Calculated properties

* FeAlSb (space group P4mm): r²SCAN+rVV10 theoretical energy band gap 0.00 eV
* Cs2MnI2Cl4 (space group I4/mmm): DFT-HSE06 theoretical energy band gap 1.01 eV
* LuScVFe3 (space group P6_3mc): DFT-r2SCAN theoretical energy band gap 0.00 eV
* CoPd11Tl4H4 (space group I4/mmm), spin-unpolarized: DFT-r2SCAN theoretical energy band gap 0.00 eV
* CuMgMnGaO4 (space group I-4): r²SCAN+U theoretical energy band gap 0.75 eV
* MnAl2O5 (space group Cmcm): DFT-HSE06 theoretical energy band gap 2.75 eV
* cubic AlSb: DFT-HSE06 theoretical energy band gap 1.78 eV; vs experiment: band gap 1.6 eV (sphalerite, 298 K)
* CrVO4-type TiPO4 (space group Cmcm): r²SCAN+U theoretical energy band gap 2.18 eV
* SrZr(BO3)2 (space group R-3): DD-r²SCANH with spin-orbit coupling theoretical energy band gap 8.28 eV
* Ca3RuCu2 (space group I4_1/amd): DFT-r2SCAN theoretical energy band gap 0.00 eV
* Hg3P2I2 (space group R-3m): DFT-HSE06 theoretical energy band gap 1.89 eV
* MgOs2O6 (space group Pbcn): DFT-HSE06 theoretical energy band gap 1.79 eV